orthorhombic Rh1 S1 Sb1 (space group Pmn2_1, No. 31) (under uniaxial strain of +1.5% in the [100] direction, other dimensions fixed) was studied in DFT (PBEsol), where its density of states within about 0.2 eV of the Fermi level equals 0.045 states/eV per atom, its energy relative to the unstrained cell equals 2.445 meV/atom and its uniaxial stress, positive in tension equals 2.953 GPa.
Within DFT (PBEsol), monoclinic Au4 Hf2 Pd3 (space group C2/m, No. 12) (under uniaxial strain of +2.4% in the [010] direction, other dimensions fixed) is found to have a density of states within about 0.2 eV of the Fermi level of 0.335 states/eV per atom, an energy relative to the unstrained cell of 7.096 meV/atom and a uniaxial stress, positive in tension of 5.517 GPa.